How well do first-principles methods describe L21 Ru2MnSi?

Lattice constant a
- measured: 5.887 Å (L21, 298 K)
- calculated, optB86b-vdW: 5.882 Å
- calculated, r²SCAN+rVV10: 5.868 Å
- calculated, SCAN: 5.854 Å
- calculated, DFT (PBE): 5.909 Å
- calculated, DFT (PBEsol): 5.846 Å
- calculated, PBE0: 5.886 Å
- calculated, HSE06 hybrid DFT: 5.887 Å
- calculated, vdW-DF3-opt2: 5.879 Å
- calculated, r2SCAN meta-GGA: 5.883 Å
- calculated, OFR2: 5.856 Å
- calculated, RPBE: 5.944 Å
- calculated, r²SCAN+D4: 5.869 Å
- calculated, DFT-LDA: 5.802 Å
- calculated, MS2: 5.858 Å